Simulation summary

| Compound | Symmetry | Case | experimental value | Theory | Remark | Result |
|---|---|---|---|---|---|---|
| AsBi3Sb2Y6 | #5 | - | - | r²SCAN | - | lattice constant a 7.604 Å; lattice constant b 13.14 Å; lattice constant c 7.596 Å; density 6.860 g/cm³; mean distance to the nearest neighbour 3.035 Å; β of the conventional cell 109.4 ° |
| Au5Cr3 | #65 | at 4 GPa | - | GGA-PBEsol | not the ground state | lattice constant a 7.122 Å; lattice constant b 8.401 Å; lattice constant c 4.250 Å; density 14.90 g/cm³; mean distance to the nearest neighbour 2.714 Å; shortest distance from Cr to its first shell of neighbours 2.649 Å |
| AlIn2N3 | #156 | - | - | r²SCAN | - | lattice constant a 3.390 Å; lattice constant c 16.69 Å; density 5.970 g/cm³; mean distance to the nearest neighbour 2.017 Å |
| half-Heusler InLiSn | - | - | a = 6.676 Å (MgAgAs type) | GGA-PBEsol | - | lattice constant a 6.668 Å; density 5.388 g/cm³; mean distance to the nearest neighbour 2.887 Å |
| ScSiGe | Cmcm | - | - | GGA-PBEsol | - | lattice constant a 3.697 Å; lattice constant b 10.12 Å; lattice constant c 5.502 Å; density 4.702 g/cm³; mean distance to the nearest neighbour 2.709 Å |
| CoNiSi2V2 | #115 | -0.5% biaxial strain in the (001) plane | - | GGA-PBEsol | - | lattice constant a 3.798 Å; lattice constant c 5.425 Å; density 5.850 g/cm³; mean distance to the nearest neighbour 2.316 Å; shortest distance from Co to its first shell of neighbours 2.307 Å; longest distance from Co to its first shell of neighbours 2.342 Å |
| As3Cu4La4P | #44 | - | - | r²SCAN | - | lattice constant a 4.116 Å; lattice constant b 17.22 Å; lattice constant c 7.140 Å; density 6.991 g/cm³; mean distance to the nearest neighbour 2.625 Å; shortest distance from P to its first shell of neighbours 2.307 Å |
| AgBi2SnTe4 | #10 | at 2 GPa | - | GGA-PBEsol | - | lattice constant a 7.444 Å; lattice constant b 4.363 Å; lattice constant c 7.551 Å; density 8.296 g/cm³; mean distance to the nearest neighbour 3.013 Å |